Crystal	Case	Functional	Remark	Result
pristine Cu(111)	reaction [C2H3O2]* + Hf(OiPr)4 → OiPr* + [C2H3O2]Hf(OiPr)3* (Hf(OiPr)4 = tetraisopropoxohafnium) at a full inhibitor layer of acetic acid (bound by AcOH → C2H3O2* + ½ H2; 6.7 per nm²), less one molecule per cell,, 1.48 nm² supercell, gas pressure 10 Pa	transition-state theory on optB88-vdW//r2SCAN+rVV10	not checked against measurements; an unconfirmed saddle; with estimated vibrations	log10 of the rate constant from the adsorbed state in s⁻¹ at 250 °C 4.4
bare TiN(100)	reaction [C2H5S]* + MoCl5 → Cl* + [C2H5S]MoCl4* at a full inhibitor layer of diethyl sulfide (bound by Et2S → C2H5S* + C2H5*; 2.2 per nm²), 1.78 nm² cell	optB88-vdW//r2SCAN+rVV10	not checked against measurements; in the adsorbed product the ligand only bridges to the surface; other bonds change too	reaction energy to the adsorbed products, relative to the separated reactants -3.13 eV
pristine W(110)	reaction Hf(MeCp)2Me2 → C14H19Hf* + H* (by C-H scission; Hf(MeCp)2Me2 = dimethylbis(methylcyclopentadienyl)hafnium) at a full inhibitor layer of acetylacetone (enol) (bound by Hacac → C5H7O2* + ½ H2; 2.7 per nm²), less one molecule per cell,, simulation cell cross-section 1.48 nm²	r2SCAN+rVV10	-	r‡(C–H) for the reacting atoms 1.41 angstrom; r‡(H–W) for the reacting atoms 1.80 angstrom; r‡(C–W) for the reacting atoms 2.32 angstrom
a-HfO2 slab with 6.7 surface OH per nm²	reaction C6H6N* + H2O → aniline + OH* at a full inhibitor layer of aniline (bound by aniline + OH* → C6H6N* + H2O; 4.2 per nm²), simulation cell cross-section 1.19 nm²	HSE06-D3(BJ)//r2SCAN+rVV10	r2SCAN+rVV10 missed its lab check on layers' densities and losses; a higher saddle may lie on the way; one patch of a glass that a learned potential made	surface reaction barrier starting from the adsorbed state 0.70 eV; energy of the transition state with respect to the separated reactants -0.22 eV
amorphous SiO2 with 4.1 OH per nm²	reaction [C8H17O3P]H* + Ru(EtCp)2 → [C8H17O3P]Ru(EtCp)* + EtCpH (Ru(EtCp)2 = bis(ethylcyclopentadienyl)ruthenium) at a full inhibitor layer of octylphosphonic acid (bound by OctPO3H2 + OH* → PC8H18O3* + H2O; 4.1 per nm²), 1.45 nm² cell, gas at 10 Pa	transition-state theory on optB88-vdW//r2SCAN+rVV10	not checked against measurements; from a constrained structure, not a true saddle; one patch of a glass that a learned potential made; the slab has a lower form; with estimated vibrations	Arrhenius activation energy of the surface reaction starting from the adsorbed state at 250 °C 5.40 eV; log10 of the rate constant from the adsorbed state in s⁻¹ at 250 °C -40.9; lg of the reactive collision probability at the surface at 250 °C -52.2
amorphous MoO3, OH coverage 4.1 nm⁻² (native MoOx model)	reaction O-[C4H12NSi]* + MoO2Cl2 → O-MoOCl2(O[C4H12NSi])* at a full inhibitor layer of bis(dimethylamino)dimethylsilane (bound by SiMe2(NMe2)2 + H* → SiC4H12N* + C2H7N; 2.0 per nm²), 1.46 nm² supercell, gas pressure 10 Pa	transition-state theory on optB88-vdW//r2SCAN+rVV10	not checked against measurements; one patch of a glass that a learned potential made; the product can fall back, so it assumes a further step that takes 1 s; with estimated vibrations	log10 of the net rate per site in s⁻¹ at 250 °C, ignoring competing reactions -9.0; log10 of the net rate per site in s⁻¹ at 400 °C, ignoring competing reactions -9.7; log10 of the net rate per site in s⁻¹ at 550 °C, ignoring competing reactions -10.5
pristine Ru(0001)	reaction Hf(NMe2)4 → Hf(NMe2)3* + NMe2* (Hf(NMe2)4 = tetrakis(dimethylamido)hafnium) at a full inhibitor layer of 1-hexene (bound by BuCHCH2 → C6H11* + ½ H2; 4.4 per nm²), less one molecule per cell,, 1.57 nm² supercell, gas pressure 10 Pa	transition-state theory on r2SCAN+rVV10	not checked against measurements; a structure isn't fully relaxed; from a constrained structure, not a true saddle; the final products' energy is unknown; the inhibitors move aside, over an unknown barrier; with estimated vibrations	log10 of the net rate per site in s⁻¹ at 150 °C, ignoring competing reactions -23.4; log10 of the net rate per site in s⁻¹ at 250 °C, ignoring competing reactions -20.2; log10 of the net rate per site in s⁻¹ at 350 °C, ignoring competing reactions -18.0
bare Mo(110)	reaction [C6H13S]* + MoO2Cl2 → Cl* + [C6H13S]MoO2Cl* at a full inhibitor layer of hexanethiol (bound by HexSH → C6H13S* + ½ H2; 5.9 per nm²), less one molecule per cell,, 1.54 nm² cell, gas at 10 Pa	transition-state theory on rev-vdW-DF2//r2SCAN+rVV10	not checked against measurements; from a constrained structure, not a true saddle; the adsorbed precursor is ionized, so this holds only at about one per cell; the reference layer relaxed to a lower form; the top may be a constrained point on the way into the layer; with estimated vibrations	log10 of the rate constant from the adsorbed state in s⁻¹ at 400 °C 3.2
amorphous Si3N4 with 4.3 NH2 and 4.3 NH per 100 Å² of surface	reaction [C6H12BO2]* + Ru(tmm)(CO)3 → [C6H12BO2]Ru(tmm)(CO)2* + CO (Ru(tmm)(CO)3 = tricarbonyl(trimethylenemethane)ruthenium) at a full inhibitor layer of pinacolborane (bound by HBpin + H* → BC6H12O2* + H2; 1.7 per nm²), 1.16 nm² supercell, gas pressure 10 Pa	transition-state theory on optB88-vdW//r2SCAN+rVV10	not checked against measurements; its edge-sharing tetrahedra may be unusually reactive; one patch of a glass that a learned potential made; the slab has a lower form; with estimated vibrations	log10 of the net rate per site in s⁻¹ at 150 °C, ignoring competing reactions -16.2; log10 of the net rate per site in s⁻¹ at 250 °C, ignoring competing reactions -13.1; log10 of the net rate per site in s⁻¹ at 350 °C, ignoring competing reactions -11.0
AlN(0001), with NH2 on three in four of the top Al atoms and NH3 on the rest, carrying the product of Ru(PhEt)(Et-chd) → Ru(PhEt)* + Et-chd	reaction Ru(PhEt)* + H2 → Ru(H2)* + PhEt (with the co-reactant's H-H bond parted), 1.00 nm² supercell, gas pressure 10 Pa	transition-state theory on optB88-vdW//r2SCAN+rVV10	not checked against measurements; a higher saddle may lie on the way; a lower path may exist; includes a rearrangement of the surface; the polar slab has an unscreened field; the precursor's own reaction is doubtful	log10 of the net rate per site in s⁻¹ at 150 °C, ignoring competing reactions -4.9; log10 of the net rate per site in s⁻¹ at 250 °C, ignoring competing reactions -3.2; log10 of the net rate per site in s⁻¹ at 350 °C, ignoring competing reactions -2.0; log10 of the net rate per site in s⁻¹ at 450 °C, ignoring competing reactions -1.1
pristine Pt(111)	reaction [C4H9O3P]H* + MoO2Cl2 → [C4H9O3P]MoO2Cl* + HCl at a full inhibitor layer of butylphosphonic acid (bound by BuPO3H2 → PC4H10O3* + ½ H2; 4.8 per nm²), 1.67 nm² supercell, gas pressure 10 Pa	transition-state theory on r2SCAN+rVV10	not checked against measurements; a chelated product may be lower; with estimated vibrations	log10 of the rate constant of the reverse reaction in s⁻¹ at 400 °C 12.2
distorted cubic TaN(100), bare	reaction MoCl5 → MoCl4* + Cl* at a full inhibitor layer of pyridine (bound by pyridine → C5H4N* + ½ H2; 5.2 per nm²), simulation cell cross-section 1.54 nm²	r2SCAN+rVV10	not checked against measurements; a product has no bond to the surface, and might desorb; its electronic state is in doubt; the ideal slab's distortion is peculiar to this cell; the reference layer relaxed to a lower form	reaction energy to the adsorbed products, relative to the separated reactants -1.42 eV